{"formula": "wolframite-type NiMoO4", "sg": "P2/c, #13", "case": "point defect Zr_Ni, sublattice concentration 1/4", "xc": "DFT (r2SCAN)", "remark": "not the ground state", "total spin magnetic moment of the cell [μB]": 4, "maximum local spin moment [μB]": 1.592}
{"formula": "La3SbO3", "sg": "C2/m, #12", "case": "point defect Ge_Sb, 25% Ge substitution", "xc": "DFT (PBEsol)", "remark": "doubtful", "total spin magnetic moment of the cell [μB]": 0.331, "maximum local spin moment [μB]": 0.104}
{"formula": "SrTa4O11", "sg": "P6322", "case": "Pd substituting for Ta (site 1 of 2), 1 in 8", "xc": "DFT (PBEsol)", "total spin magnetic moment of the cell [μB]": 1, "maximum local spin moment [μB]": 0.256}
{"formula": "ScZnRhO4", "sg": "Imma, #74", "case": "point defect Pb_Rh, sublattice concentration 1/4", "xc": "TM", "remark": "doubtful", "total spin magnetic moment of the cell [μB]": 0.207, "maximum local spin moment [μB]": 0.045}
{"formula": "Al8PAs5Sb2", "sg": "Pm", "case": "neutral Sb vacancy (site 2 of 2), 64-atom cell", "xc": "DFT (PBEsol)", "total spin magnetic moment of the cell [μB]": 1, "maximum local spin moment [μB]": 0.161}
{"formula": "IrSF", "case": "point defect Pb_Ir in a sheet, sublattice concentration 1/12", "xc": "DFT (r2SCAN)", "total spin magnetic moment of the cell [μB]": 1, "maximum local spin moment [μB]": 0.093}
{"formula": "Mg2Cd3SSe4", "sg": "Imm2, #44", "case": "point defect V_Cd⁰ (next to 1 S and 3 Se), 30-atom host supercell", "xc": "DFT (PBEsol)", "remark": "doubtful: it relaxed to a cell whose proportions differ from the given one's by over 8%", "total spin magnetic moment of the cell [μB]": 0.098, "maximum local spin moment [μB]": 0.034}
{"formula": "Zn2HfO4", "sg": "Imma, #74", "case": "point defect Sb_Zn (4-fold site), sublattice concentration 1/8", "xc": "DFT-LDA", "remark": "doubtful: the moment doesn't fit the electron count, so bands are partly filled on this k-mesh", "total spin magnetic moment of the cell [μB]": 0.846, "maximum local spin moment [μB]": 0.403}
{"formula": "Ba4Bi2O", "sg": "P2_1/m, #11", "case": "point defect V_Ba⁰ (site 3 of 3), 28-atom host supercell", "xc": "DFT (r2SCAN)", "remark": "doubtful: the moment doesn't fit the electron count, so bands are partly filled on this k-mesh", "total spin magnetic moment of the cell [μB]": 1.233, "maximum local spin moment [μB]": 0.299}
{"formula": "Li2FeBr4", "sg": "Cmmm", "case": "Cu substituting for Fe, 1 in 4", "xc": "DFT (PBEsol)", "total spin magnetic moment of the cell [μB]": 13, "maximum local spin moment [μB]": 3.592}
{"formula": "Ni3In", "sg": "P63/mmc", "case": "Pb substituting for In, 1 in 6", "xc": "rVV10", "remark": "doubtful", "total spin magnetic moment of the cell [μB]": 1.893}
{"formula": "monoclinic InVO4", "sg": "C2/m, #12", "case": "point defect Ge_In (site 2 of 2), sublattice concentration 1/4", "xc": "HLE17", "total spin magnetic moment of the cell [μB]": 1, "maximum local spin moment [μB]": 0.400}
{"formula": "CaOF", "sg": "C2/m, #12", "case": "point defect P_O, sublattice concentration 1/8", "xc": "DFT (r2SCAN)", "total spin magnetic moment of the cell [μB]": 1, "maximum local spin moment [μB]": 0.151}
{"formula": "Y3PO3", "sg": "P-1, #2", "case": "point defect V_P⁰, 28-atom host supercell", "xc": "TASK", "total spin magnetic moment of the cell [μB]": 1, "maximum local spin moment [μB]": 0.185}
{"formula": "4H-SiC", "case": "point defect Cd_Si (site 2 of 2), sublattice concentration 1/16", "xc": "DFT (r2SCAN)", "remark": "doubtful: the moment doesn't fit the electron count, so bands are partly filled on this k-mesh", "total spin magnetic moment of the cell [μB]": 0.625, "maximum local spin moment [μB]": 0.089}
{"formula": "Fr3MnO4", "sg": "Imm2, #44", "case": "point defect S_O (6-fold site), sublattice concentration 1/16", "xc": "DFT (r2SCAN)", "total spin magnetic moment of the cell [μB]": 8, "maximum local spin moment [μB]": 1.560}
{"formula": "K2BC3N3", "sg": "Fdd2, #43", "case": "point defect Ge_N (5-fold site), sublattice concentration 1/12", "xc": "DFT (PBEsol)", "total spin magnetic moment of the cell [μB]": 1, "maximum local spin moment [μB]": 0.077}
{"formula": "Eu2CoS2Te2O14", "sg": "P-1, #2", "case": "point defect Se_O (site 7 of 7), sublattice concentration 1/28", "xc": "DFT (PBEsol)", "total spin magnetic moment of the cell [μB]": 26, "maximum local spin moment [μB]": 6.381}
{"formula": "ilmenite CdSnO3", "sg": "R-3", "case": "Fe substituting for Sn, 1 in 8", "xc": "mBJ", "total spin magnetic moment of the cell [μB]": 2, "maximum local spin moment [μB]": 1.722}
{"formula": "In2Ge2O7", "sg": "Fd-3m", "case": "Rh substituting for In, 1 in 8", "xc": "r²SCAN+rVV10", "total spin magnetic moment of the cell [μB]": 2, "maximum local spin moment [μB]": 1.312}
{"formula": "ScAlO3 perovskite", "sg": "Pnma", "case": "C substituting for O (site 1 of 2), 8.33% C", "xc": "r²SCAN+D3(BJ)-ATM", "total spin magnetic moment of the cell [μB]": 2, "maximum local spin moment [μB]": 1.060}
{"formula": "BaSi2", "sg": "P4_332, #212", "case": "point defect Bi_Si, sublattice concentration 1/32", "xc": "DFT (PBEsol)", "remark": "doubtful: the moment doesn't fit the electron count, so bands are partly filled on this k-mesh", "total spin magnetic moment of the cell [μB]": 0.725, "maximum local spin moment [μB]": 0.033}
{"formula": "half-Heusler NbIrGe", "case": "point defect Li_i⁰, 24-atom host supercell", "xc": "mBJ", "remark": "doubtful: the moment doesn't fit the electron count, so bands are partly filled on this k-mesh", "total spin magnetic moment of the cell [μB]": 0.519, "maximum local spin moment [μB]": 0.066}
{"formula": "TiAuAl", "sg": "F-43m, #216", "case": "point defect Sc_Ti, sublattice concentration 1/8", "xc": "DFT (r2SCAN)", "total spin magnetic moment of the cell [μB]": 1, "maximum local spin moment [μB]": 0.127}
{"formula": "Ba2LaTaO6", "sg": "R-3, #148", "case": "point defect Sr_La, sublattice concentration 1/4", "xc": "OFR2", "total spin magnetic moment of the cell [μB]": 0.999, "maximum local spin moment [μB]": 0.053}
{"formula": "β-KP2SbSe6", "case": "point defect Se_Sb⁰, 40-atom host supercell", "xc": "DFT (PBEsol)", "total spin magnetic moment of the cell [μB]": 1, "maximum local spin moment [μB]": 0.224}
{"formula": "La5NO2S4", "sg": "P-1, #2", "case": "point defect Ge_N, sublattice concentration 1/4", "xc": "DFT (r2SCAN)", "total spin magnetic moment of the cell [μB]": 1, "maximum local spin moment [μB]": 0.372}
{"formula": "Cu2HgSiS4", "sg": "Pmn2_1, #31", "case": "point defect Re_Hg, sublattice concentration 1/4", "xc": "HLE17", "total spin magnetic moment of the cell [μB]": 1.002, "maximum local spin moment [μB]": 0.616}
{"formula": "Sr3Mn2O7", "sg": "I4/mmm, #139", "case": "point defect V_O⁰ (site 2 of 3), 48-atom host supercell", "xc": "r²SCAN+rVV10", "remark": "not the ground state", "total spin magnetic moment of the cell [μB]": 26, "maximum local spin moment [μB]": 3.108}
{"formula": "Ra2TeF2", "sg": "I4/mmm", "case": "Sb substituting for Te, 1 in 5", "xc": "PBEsol+SOC", "total spin magnetic moment of the cell [μB]": 0.981, "highest atom-resolved orbital moment m_L in absolute value [μB]": 0.186}
{"formula": "CaAl2SiO6", "sg": "Cc, #9", "case": "point defect Ge_Al (4-fold site), sublattice concentration 1/8", "xc": "DFT (r2SCAN)", "total spin magnetic moment of the cell [μB]": 1, "maximum local spin moment [μB]": 0.166}
{"formula": "CsAuZnSe2", "sg": "C2/m", "case": "neutral Cs vacancy, 30-atom cell", "xc": "mBJ", "remark": "doubtful", "total spin magnetic moment of the cell [μB]": 0.319, "maximum local spin moment [μB]": 0.038}